Simulation summary

## monoclinic zirconia (P2₁/c), vacancy-Ta pair (Va_O–Ta_Zr), charge 0, spin 1/2, on the O site with 4 Zr at a mean 2.21 Å, about C1 symmetry, nucleus: Zr with 7 O at 2.05 to 2.27 Å, 3.42 Å from the atom with the most spin
r2SCAN on HSE06 geometries results
remark: hardly checked against measurements for such a metal; the isotropic part is numerically unsure by about 3 MHz; the isotropic part lacks core polarization; in a test radical the isotropic part was over 25% off the all-electron value
isotropic ⁹¹Zr hyperfine coupling a: -5.90 MHz